Simulation summary

r2SCAN meta-GGA gives Cr2Cs2Te3 [P-1] a bulk modulus of 12 GPa. r2SCAN meta-GGA predicts that Ni5Be4Si2 [P-3m1] has a volume of 9.8 Å³ per atom. r2SCAN meta-GGA gives SnZnNiSc [F-43m] a resistivity at 300 K of a square wire 8 nm wide in r2SCAN of 43.0 μΩ cm. r2SCAN meta-GGA predicts that TiIn2Se5 [C2/m] has a shear modulus of 16 GPa and a Young's modulus of 42 GPa. r2SCAN meta-GGA gives BeGe4O9 [P21/m] a shear modulus of 124 GPa and a Young's modulus of 314 GPa. r2SCAN+U predicts that CuNaF2 [R-3m] has a density of 3.71 g/cm³ and an energy above competing phases of 99 meV/atom. r2SCAN+rVV10 gives In2TlKTeSe3 [C2] a volume of 29.3 Å³ per atom. r2SCAN+U predicts that MgFeV2O7 [Cc] has a volume of 13.5 Å³ per atom.